Compound	Space group	Method	Result
Li5NbO5	C2/c	r²SCAN	number of 4d electrons per niobium atom in filled states 2.7; mean energy of the filled niobium 4d states measured from the valence band edge -3.27 eV; number of 2p electrons per oxygen atom in filled states 5.1; mean energy of the filled oxygen 2p states measured from the valence band edge -1.75 eV
filled skutterudite Ru$_{4}$CeP$_{12}$	-	r²SCAN	number of 5d electrons per cerium atom in filled states 2.2; mean energy of the filled cerium 5d states measured from the valence band edge -4.11 eV; number of 4f electrons per cerium atom in filled states 1.2; mean energy of the filled cerium 4f states measured from the valence band edge -0.74 eV; number of 4d electrons per ruthenium atom in filled states 7.4; mean energy of the filled ruthenium 4d states measured from the valence band edge -2.49 eV
C6H7NO6S2	P-1	r2SCAN+rVV10	number of 2p electrons per carbon atom in filled states 2.9; mean energy of the filled carbon 2p states measured from the valence band edge -4.09 eV; number of 1s electrons per hydrogen atom in filled states 0.5; mean energy of the filled hydrogen 1s states measured from the valence band edge -5.50 eV; number of 2p electrons per oxygen atom in filled states 4.8; mean energy of the filled oxygen 2p states measured from the valence band edge -3.32 eV
C$_{14}$H$_{14}$Br$_{2}$N$_{4}$Pb	#13	r2SCAN+rVV10	number of 2p electrons per nitrogen atom in filled states 3.4; mean energy of the filled nitrogen 2p states measured from the valence band edge -4.25 eV; number of 1s electrons per hydrogen atom in filled states 0.7; mean energy of the filled hydrogen 1s states measured from the valence band edge -5.70 eV; number of 4p electrons per bromine atom in filled states 5.5; mean energy of the filled bromine 4p states measured from the valence band edge -1.57 eV
Pt$_{9}$VSc$_{2}$	#123	r²SCAN	number of 3d electrons per scandium atom in filled states 1.8; normalized first moment of the occupied Sc 3d projected density of states about E$_{F}$ -3.22 eV; number of 3d electrons per vanadium atom in filled states 3.7; normalized first moment of the occupied V 3d projected density of states about E$_{F}$ -2.29 eV; number of 5d electrons per platinum atom in filled states 8.9; normalized first moment of the occupied Pt 5d projected density of states about E$_{F}$ -3.57 eV
C$_{14}$H$_{14}$B$_{2}$N$_{2}$NiO$_{8}$S$_{4}$	#2	r2SCAN+rVV10	number of 3p electrons per sulfur atom in filled states 4.2; mean energy of the filled sulfur 3p states measured from the valence band edge -3.52 eV
ordered FeSb$_{0.5}$As$_{1.5}$	#6	r²SCAN	number of 3d electrons per iron atom in filled states 6.9; normalized first moment of the occupied Fe 3d projected density of states about E$_{F}$ -2.05 eV; number of 5s electrons per antimony atom in filled states 1.7; normalized first moment of the occupied Sb 5s projected density of states about E$_{F}$ -9.41 eV; number of 5p electrons per antimony atom in filled states 3.2; normalized first moment of the occupied Sb 5p projected density of states about E$_{F}$ -3.46 eV
C6H4AgN5	P-1	r2SCAN+rVV10	number of 1s electrons per hydrogen atom in filled states 0.7; mean energy of the filled hydrogen 1s states measured from the valence band edge -6.35 eV